Calculated properties

* MgAl2O4 (R3m): revPBE calculated smallest direct gap 4.533 eV
* MgO3Si (C2/m): HSE06@PBE calculated smallest direct gap 6.810 eV [experimental value: MgO3Si (enstatite, Pbca): band gap = 8.8 eV (300 K, normal-incidence specular reflectance)]
* ordered Zr0.75Ti0.25O2 (Pmm2): DFT (LDA) calculated smallest direct gap 2.814 eV
* tetragonal O2Zr, under biaxial strain of -2% in the (001) plane: vdW-DF-cx calculated smallest direct gap 4.134 eV [experimental value: O2Zr (tetragonal, P42/nmc): smallest direct gap = 5.87 eV (film, nanostructure, 5 nm layers in Al2O3 nanolaminate, Al2O3 absorption subtracted, optical transmission and reflection)]
* O3SrTi (P6_3/mmc), uniaxial [1-100] strain of +1%: DFT-HSE06 calculated smallest direct gap 3.341 eV [experimental value: unstrained O3SrTi (cubic perovskite): smallest direct gap = 3.75 eV (298 K, Gamma-Gamma)]
* ordered Ge0.25Si0.75 (P3m1): DFT-HSE06 calculated smallest direct gap 1.390 eV
* GeSi2 (Cm): DFT-HSE06 calculated smallest direct gap 1.097 eV
* Cd5S3Se3Zn (P3m1), under biaxial strain of +1% in the (0001) plane: HSE06@PBE calculated smallest direct gap 1.517 eV